Q: What does PBEsol on r2SCAN+rVV10 geometries give for a slab model of the orthorhombic Pca21 ZrO2 (001) surface (free-standing, 6 cation layers) (polar axis along c, 1×2 supercell (53 Å²) with 2 OH⁻ adsorbed on the positive surface and 2 H⁺ on the negative surface, 2 Ga substituting for Zr and 1 oxygen vacancy, dopants in the outermost cation layer of the positive polar surface) (remark: not checked against measurements; includes a lasting rearrangement of the host; sensitive to the arrangement of H)?
A: The dopant-induced shift in the vacuum-level step ΔE_vac (P+ surface minus P− surface) is -0.27 eV.

Task: estimate the DFT-PBEsol result for a single Ru atom adsorbed on Cu(111) with 1/4 of the top-layer Cu atoms replaced by Ru (remark: the same calculation in r2SCAN+rVV10 missed its lab check on metal adatoms; functionals disagree on its spin; the added element's arrangement is assumed; one such structure, met by chance).
Answer: adsorption energy from the free atom, once it has entered or rearranged the surface -5.342 eV

Q: What does rev-vdW-DF2 give for SiH3SiH2 adsorbed on Si-terminated NiSi2(111) precovered with 7.8 CO per nm² (1.15 nm² cell) (remark: an adsorbed state may be short-lived; the layer has a lower arrangement that the search missed; the layer is metastable)?
A: The shortest bond from adsorbate Si to surface Si is 2.35 angstrom, the d_max(Si-H) within the adsorbate is 1.50 angstrom and the adsorbate Si–Si bond length is 2.36 angstrom.

Task: estimate the HISS result for C on O's site next to P on Si's site in alpha-quartz SiO2 (P3221) (net spin 1 μB at charge +2 and 2 μB at charge +1, in a metastable form at charge +1) (remark: one charge is never the lowest (negative U); it has rearranged away from the named sites; the pair isn't bound at some charges).
Answer: mass-weighted lattice relaxation ΔQ between the +2 and +1 charge states 10.51 amu^½ Å and largest atom displacement on changing charge state, +2/+1 0.74 angstrom

Q: What does harmonic transition-state theory on rev-vdW-DF2 give for the reaction RuF5* → RuF4* + F* on Ru(0001) precovered with 15.7 Zn per nm² (1.02 nm² cell) (remark: this method missed its lab check on clean surfaces' barriers; may be too fast, as any rise to the separated fragments isn't counted)?
A: The common logarithm of the reaction probability per molecule striking the surface from the gas at 300 °C is 0.0.

Q: What does r2SCAN+rVV10 give for Sn-doped polar orthorhombic HfO2 (Pca2₁) with Sn on 6.25% of cation sites (-2% biaxially strained (111) film, disorder represented by a single Hf30Sn2O64 SQS, concerted polarization flip via Pbcm as the oxygens pass between cations from one side of their plane to the other) (remark: not checked against measurements)?
A: The polarization switching barrier is 148.3 meV per formula unit, the energy offset of the reversed-polarization state from the starting state, without dopant migration is -3.4 meV per formula unit, the c-axis spontaneous polarization, half the polarization change on switching is 67.3 μC/cm2 and the out-of-plane spontaneous polarization is 40.1 μC/cm2.

Task: estimate the r2SCAN on HSE06 geometries result for a lithium–lithium defect pair (Li_Ga–Li_i) in wurtzite GaN (charge 0, spin 1/2, about Cs symmetry, nucleus: N with 4 Ga at 1.93 to 1.95 Å, 2.98 Å from the atom with the most spin, mean of 2 alike).
Answer: ¹⁴N nuclear quadrupole coupling constant 0.37 MHz and spin density integrated over the atom's Voronoi cell 0.059 electrons

Q: What does PBEsol ΔSCF on r2SCAN+rVV10 geometries give for an O atom (in C3H7O; bonded to C, and to Si of the surface) of reacted acetone (turned into C3H7O (with H from the slab, on Si)) on H-terminated Si(111) (one H per top-layer Si atom) (adsorption density 0.87 nm⁻²) (remark: not checked against measurements; other products may be lower)?
A: The core-level O 1s binding-energy shift (relative to O bonded to C in gaseous acetone) is -1.72 eV.

Q: What does rev-vdW-DF2 give for Cl on N's site beside a vacancy of N in free-standing monolayer h-BN (remark: not checked against measurements)?
A: The binding energy (neutral defects, positive if bound) is 2.00 eV.

Task: estimate the DFT-HSE06 result for a fluorine–vacancy defect pair (F_O–V_Ga) in β-Ga2O3 (C2/m) (with the Ga site 4-coordinated by O (⟨d⟩ = 1.84 Å) and the O site 3-coordinated by Ga (⟨d⟩ = 1.91 Å), net spin moment 1 μ_B at q = -1, 0 μ_B at q = -2, q = -2 metastable) (remark: the host also self-traps holes; such energies were too low in their lab check).
Answer: vertical transition energy for radiative hole capture, initial charge state -2 1.00 eV and E_abs for hole photoemission to the valence band from q = -1 (vertical) 3.53 eV

Q: What does r2SCAN+rVV10 give for Ti-doped polar orthorhombic HfO2 (Pca2₁) with Ti on 6.25% of cation sites (uniform switching with polar-spacer interchange, (001) film, ε_biax = +1%, one quasirandom Hf30Ti2O64 cell) (remark: not checked against measurements)?
A: The energy offset of the reversed-polarization state from the starting state, without dopant migration is 0.0 meV per formula unit and the c-axis spontaneous polarization, half the polarization change on switching is 49.1 μC/cm2.

Task: estimate the LAK on r2SCAN geometries result for an O atom (bonded to 3 Ga; 3.02 Å from the defect) at interstitial H (charge -1; as a hydroxyl; nearest metals Ga at 2.4 Å, Ga at 2.5 Å, Ga at 2.6 Å, Ga at 3.1 Å and Ga at 3.2 Å) in Ga-Zn-O in the amorphous phase (Ga:Zn at. ratio 5:1) (remark: such values missed their lab check; a learned potential made the glass; metals trap two of the electrons; includes a lasting rearrangement of the glass).
Answer: NQCC C_Q for ¹⁷O 5.44 MHz